Simulation summary

With HSE06 + one-dimensional multiphonon theory, we obtain for Sr on Hf's site in HfO2 (Pca21) (net spin 1 μB at charge +1 and 0 μB at charge 0) (remark: the same atoms are lower as another defect; from an extrapolated curve; near or past the s-wave limit, so it only shows fast capture; such values missed their lab check badly, and real capture can be far faster) a direct nonradiative multiphonon hole capture cross section at T = 300 K, initial charge state 0 of 5.7e-15 cm², a direct nonradiative multiphonon hole capture cross section at T = 150 K, initial charge state 0 of 5.7e-15 cm², a direct nonradiative multiphonon hole capture cross section at T = 450 K, initial charge state 0 of 5.7e-15 cm², a direct multiphonon rate coefficient for hole capture at T = 300 K into the defect with initial charge q = 0 of 3.6e-08 cm³/s and a thermal activation energy of σ_p near 300 K, hole capture by the defect in charge state 0 of 0.00 eV.
With r²SCAN + one-dimensional multiphonon theory with HSE06 coupling, we obtain for Mn on Si's site in 3C-SiC (F-43m) (net spin 2 μB at charge +1 and 3 μB at charge 0) (remark: the carrier changes its orbital on the way; from an extrapolated curve; other routes probably dominate; such values missed their lab check badly, and real capture can be far faster) a direct MPE electron capture cross section at 300 K (initial charge +1) of 5.5e-15 cm².
With r²SCAN + one-dimensional multiphonon theory with HSE06 coupling, we obtain for the (Se_Si–Au_Si) defect complex in Si (spin magnetic moments of 1 and 0 μB in charge states 0 and -1, respectively) (remark: the carrier changes its orbital on the way; such values missed their lab check badly, and real capture can be far faster) a direct MPE electron capture cross section at 300 K (initial charge 0) of 3.1e-16 cm².
With DD-r²SCAN + one-dimensional multiphonon theory with HSE06 coupling, we obtain for the (H_i–F_O) defect complex in ordered Hf0.5Zr0.5O2 (Pc, No. 7) (O site, 1 Hf + 2 Zr neighbours at a mean 2.11 Å, net moment 1 μB at charge -1 and 0 μB at charge -2) (remark: one charge is never the lowest (negative U); one vibration describes it poorly; such values missed their lab check badly, and real capture can be far faster) a direct MPE electron capture cross section at 300 K (initial charge -1) of 4e-24 cm².